Calculated properties

Calculations on Co5Be4Si (space group P4/m) with DFT (r2SCAN) yield a net magnetization of 0.00 μ_B/atom.

Calculations on AgZn2GaS4 (space group Pmn21) with HSEsol yield a calculated min. direct gap of 2.80 eV, a ρ of 4.50 g/cm3 and an energy relative to the most stable decomposition products of 5 meV/atom.

With r2SCAN+U, we obtain for F6 Ni1 V1 (space group R-3) a formation energy of -2.75 eV per atom.

With DFT (r2SCAN), we obtain for Ge1 Hf1 S1 (space group P4/nmm) a formation energy of -1.18 eV per atom.